compound & symmetry & theory & computed largest spacing between adjacent energy levels near the Fermi level [eV] & computed HOMO-LUMO energy gap ΔE$_{HL}$ [eV] \\
\hline
Zn$_8$S$_5$Se$_3$ & P3m1 & PBE+U & 1.595 & 1.595 \\